LAK predicts that oxygen vacancy in TiN(001)/a-HfO₂/TiN(001) stack (+5.2 O/nm²) (2.1 Å from the terminating plane of the electrode at interface 2, local bonding 2 Hf + 1 Ti, density per area 8.6×10¹³ cm⁻²) (remark: one site in one model; includes another atom's leaving its site) has a ΔN_Bader of the electrode due to the defect (positive for electrons gained) of 0.82. PBE0-D3(BJ)//ωB97X-D3(BJ) gives the gas-phase dissociative electron attachment e⁻ + TiCp(OMe) → Ti(OMe)⁻ + Cp (remark: not checked against measurements) a thermochemical threshold at 0 K of 3.89 eV. ωB97X-D3(BJ) gives gaseous HfCp2(OMe) (name: bis(cyclopentadienyl)(methoxo)hafnium) a highest Hirshfeld spin population on one cyclopentadienyl ligand of 0.13 and a Hirshfeld α − β electron population of the CH3O fragment of 0.01. rev-vdW-DF2 gives Al(CH₃)₂Cl(a) → Al(CH₃)Cl(a) + CH₃(a) at the Al-terminated Al₃Ta(110) surface (remark: this method puts whole depositions too far uphill) a reaction energy for separately adsorbed reactants and products of 0.25 eV.